At the ωB97M-V//ωB97X-D3(BJ) level, gaseous MgH(tBu) (name: (tert-butyl)hydridomagnesium) shows a Mg(3s) character of the attached electron's orbital at the anion's equilibrium geometry of 38 %, a H(1s) character of the attached electron's orbital at the anion's equilibrium geometry of 12 %, a C(2p) character of the attached electron's orbital at the anion's equilibrium geometry of 7 %, a proportion of the added electron's orbital lying outside the occupied shells of the free atoms at the optimized anion geometry of 41 % and a root-mean-square orbital radius r$_{rms}$ of the excess electron (relaxed anion) of 2.8 Å.